Calculated properties

At the DFT (r2SCAN) level, ScPdGa (space group Pnma, orthorhombic) shows a theoretical density of 7.10 g/cm^3, an energy relative to competing phases of -45 meV per atom, a cohesive energy of 4.55 eV/atom and a D(EF) of 0.45 per eV per atom.
At the r2SCAN+rVV10 level, BaPtP (space group P213) shows a theoretical density of 8.63 g/cm^3, an energy relative to competing phases of -173 meV per atom, a cohesive energy of 5.22 eV/atom and a D(EF) of 0.32 per eV per atom.
At the r2SCAN+rVV10 level, YBr3 (space group P63/mmc, hexagonal) shows a theoretical density of 3.63 g/cm^3, an energy relative to competing phases of 98 meV per atom and a cohesive energy of 4.23 eV/atom. Measurements on YBr3 (FeCl3 type, R-3) find a density of 3.95 g/cm³. Measurements on YBr3 (R-3) find a cohesive energy of 4.12 eV per atom (heats of formation).
According to r2SCAN+rVV10, chalcopyrite CdSiAs2 (space group I-42d, tetragonal) has a theoretical density of 5.09 g/cm^3, an energy relative to competing phases of -48 meV per atom and a cohesive energy of 3.26 eV/atom. Measurements on it find a density of 5.12 g/cm³ (chalcopyrite, X-ray density, X-ray diffraction).
According to r2SCAN+U, γ-LiFeO2 has a theoretical density of 4.40 g/cm^3 and an energy relative to competing phases of -66 meV per atom. Experiment gives LiFeO2 (cubic, Fm-3m) a density of 4.368 g/cm³ (single crystal).
At the r2SCAN+rVV10 level, Ti3O4F2 (space group P4/mmm, tetragonal) shows a theoretical density of 4.32 g/cm^3, a cohesive energy of 6.50 eV/atom and a D(EF) of 0.307 per eV per atom.
At the DFT (r2SCAN) level, Cs2NbOF5 (space group I4mm, tetragonal) shows a theoretical density of 4.01 g/cm^3, an energy relative to competing phases of 7 meV per atom and a cohesive energy of 4.93 eV/atom.
According to r2SCAN+rVV10, Cu4TeS3 (space group P-43m, cubic) has a theoretical density of 5.34 g/cm^3, an energy relative to competing phases of 4 meV per atom, a cohesive energy of 3.77 eV/atom and a D(EF) of 0.51 per eV per atom.
According to DFT (r2SCAN), Li2PbO3 (space group C2/m, monoclinic) has a theoretical density of 6.86 g/cm^3, an energy relative to competing phases of 8 meV per atom and a cohesive energy of 3.97 eV/atom.
According to DFT (r2SCAN), LiLuMgN2 (space group P3m1, trigonal) has a theoretical density of 6.84 g/cm^3, an energy relative to competing phases of 24 meV per atom and a cohesive energy of 4.71 eV/atom.
At the DFT (r2SCAN) level, HfTaOs2 (space group Fm-3m, cubic) shows a theoretical density of 18.70 g/cm^3, an energy relative to competing phases of 77 meV per atom, a cohesive energy of 8.14 eV/atom and a D(EF) of 0.76 per eV per atom.
At the r2SCAN+rVV10 level, NaNbS2 (space group P63/mmc, hexagonal) shows a theoretical density of 4.23 g/cm^3, an energy relative to competing phases of -79 meV per atom and a cohesive energy of 4.96 eV/atom.